w-AlN, B–Zr complex (B_Al–Zr_Al), charge 0, spin 1/2, about C1 symmetry, nucleus: N with 4 Al at 1.90 to 1.92 Å, 3.5 Å from the atom with the most spin by hybrid DFT (HSE06) → net p-electron spin within the atom's projector augmented-wave sphere 0.005 electrons